Within r2SCAN, an F-decorated N vacancy near the interface of Al0.25Ga0.75N grown pseudomorphically on GaN(0001) (1.0 Å into the Al0.25Ga0.75N from interface 1, the Ga face, (0001), of GaN against Al0.25Ga0.75N) (remark: one site in one model; not checked against measurements) is found to have a defect passivation energy with a reservoir of F2 molecules and a mid-gap Fermi level in GaN (negative for an exothermic reaction) of -4.31 eV and an energy of passivation by HF with release of 1/2 H2 (exothermic if negative), Fermi level at mid-gap of GaN of -1.50 eV. a bilayer of GaSe-type In2SeTe (Se-In-In-Te from the bottom) on GaSe-type In2SeTe (Te-In-In-Se from the bottom) midway between AbbA BaaB and AbbA CbbC stacking (sites lettered from the bottom, anions in capitals) was studied in rev-vdW-DF2 (remark: not checked against measurements; sensitive to the choice of valence shells), where its energy referenced to the AbbA BaaB stacking configuration equals 16.88 meV per unit cell and its interlayer distance between facing atomic planes equals 3.090 angstrom.